dissociative (e,2e) reaction of gas-phase IrF(NH₂) leading to neutral Ir(NH₂) and the F⁺ ion
functional: r2SCAN-D4//ωB97X-D3(BJ)
remark: not checked against measurements; a ground state's spin is unsure
thermodynamic threshold energy at 0 K: 22.44 eV

dissociative electron attachment to gas-phase MoO₂ yielding O⁻ and MoO
functional: ωB97M-V//ωB97X-D3(BJ)
remark: not checked against measurements
thermodynamic threshold energy at 0 K: 4.78 eV

the gas-phase dissociative ionization e⁻ + ZrEt → Zr + C2H5⁺ + 2 e⁻
functional: B2GP-PLYP-D3(BJ)//ωB97X-D3(BJ)
remark: not checked against measurements; a ground state's spin is unsure; an atom's spin-orbit lowering may be too small
thermodynamic threshold energy at 0 K: 10.39 eV

the gas-phase dissociative electron attachment e⁻ + InCl(NMe2) → In(NMe2) + Cl⁻
functional: CCSD(T)//ωB97X-D3(BJ)
remark: not checked against measurements
thermodynamic threshold energy at 0 K: -1.21 eV

the gas-phase dissociative electron attachment e⁻ + InCl2(NMe3) → InCl(NMe3)⁻ + Cl
functional: ωB97M-V//ωB97X-D3(BJ)
remark: not checked against measurements
thermodynamic threshold energy at 0 K: 2.32 eV

Cl atom elimination from HfCl₃(OH) upon gas-phase electron capture to leave the HfCl₂(OH)⁻ anion
functional: ωB97M-V//ωB97X-D3(BJ)
remark: not checked against measurements
thermodynamic threshold energy at 0 K: 4.23 eV

gas-phase ion-pair formation e⁻ + Ru(PhEt)(C4H6) → Ru(PhEt)⁻ + 1,3-C4H6⁺ + e⁻, PhEt: ethylbenzene, ligand: butadiene
functional: PBE0-D3(BJ)//ωB97X-D3(BJ)
remark: not checked against measurements
thermodynamic threshold energy at 0 K: 11.78 eV

gas-phase dissociative electron attachment e⁻ + MoO2MeCl → Mo(O)MeCl⁻ + O
functional: ωB97M-V//ωB97X-D3(BJ)
remark: not checked against measurements; unsure, as CCSD(T) disagrees
thermodynamic threshold energy at 0 K: 4.51 eV

the gas-phase dissociative ionization e⁻ + CF3O → COF2 + F⁺ + 2 e⁻, parent molecule: trifluoromethoxy radical
functional: CCSD(T)//ωB97X-D3(BJ)
remark: not checked against measurements
thermodynamic threshold energy at 0 K: 18.33 eV

gas-phase dissociative ionization e⁻ + InMe(SH) → InMe + SH⁺ + 2 e⁻
functional: PBE0-D3(BJ)//ωB97X-D3(BJ)
remark: not checked against measurements
thermodynamic threshold energy at 0 K: 12.26 eV

dissociative electron attachment to gas-phase WF₂(OH) yielding F⁻ and WF(OH)
functional: ωB97M-V//ωB97X-D3(BJ)
remark: not checked against measurements; a ground state's spin is unsure
thermodynamic threshold energy at 0 K: 1.84 eV

gas-phase dissociative ionization e⁻ + Zr(tBu)Cl3 → Zr(tBu)Cl2 + Cl⁺ + 2 e⁻
functional: B2GP-PLYP-D3(BJ)//ωB97X-D3(BJ)
remark: not checked against measurements
thermodynamic threshold energy at 0 K: 18.03 eV

As⁻ + O channel of DEA to gaseous AsO
functional: CCSD(T)//ωB97X-D3(BJ)
remark: not checked against measurements
thermodynamic threshold energy at 0 K: 4.12 eV

the gas-phase dissociative ionization e⁻ + NbF2Cl2 → NbF2Cl + Cl⁺ + 2 e⁻
functional: CCSD(T)//ωB97X-D3(BJ)
remark: not checked against measurements
thermodynamic threshold energy at 0 K: 16.95 eV

gas-phase dissociative electron attachment e⁻ + Si(OMe)3(StBu) → Si(OMe)3 + StBu⁻
functional: PBE0-D3(BJ)//ωB97X-D3(BJ)
remark: not checked against measurements
thermodynamic threshold energy at 0 K: 2.02 eV

dissociative electron attachment to gas-phase BH₂(NCO) yielding H⁻ and BH(NCO)
functional: B2GP-PLYP-D3(BJ)//ωB97X-D3(BJ)
remark: not checked against measurements
thermodynamic threshold energy at 0 K: 3.79 eV